r2SCAN predicts that migration of the Ta_Ge–V_Ge pair in argutite (germanium dioxide) (path: the lowest for long-range travel along one line, charge -3) (remark: not checked against measurements) has a lowest eigenvalue of the saddle-point elastic dipole tensor relative to the orientation-averaged ground state (positive for lattice expansion) of 2.7 eV, an intermediate principal value of the saddle-point elastic dipole tensor relative to the orientation-averaged ground state (positive = expansive) of 15.1 eV and a largest principal value of the saddle-point elastic dipole tensor relative to the orientationally averaged ground-state dipole tensor (positive for lattice expansion) of 17.0 eV.
r2SCAN predicts that Sb migration by the interstitial mechanism in θ-Al2O3 (space group C2/m) (path: the lowest for long-range travel along one line, charge -1) (remark: not checked against measurements) has a lowest eigenvalue of the saddle-point elastic dipole tensor relative to the orientation-averaged ground state (positive for lattice expansion) of -4.1 eV, an intermediate principal value of the saddle-point elastic dipole tensor relative to the orientation-averaged ground state (positive = expansive) of 4.1 eV and a largest principal value of the saddle-point elastic dipole tensor relative to the orientationally averaged ground-state dipole tensor (positive for lattice expansion) of 13.7 eV.
PBEsol predicts that interstitial cobalt (Co_i) diffusion in cubic yttrium oxide (path: the lowest for long-range travel, charge +1) (remark: the supercell may bias an open shell's anisotropy; not checked against measurements) has a lowest eigenvalue of the saddle-point elastic dipole tensor relative to the orientation-averaged ground state (positive for lattice expansion) of -4.7 eV, an intermediate principal value of the saddle-point elastic dipole tensor relative to the orientation-averaged ground state (positive = expansive) of 4.7 eV and a largest principal value of the saddle-point elastic dipole tensor relative to the orientationally averaged ground-state dipole tensor (positive for lattice expansion) of 6.2 eV.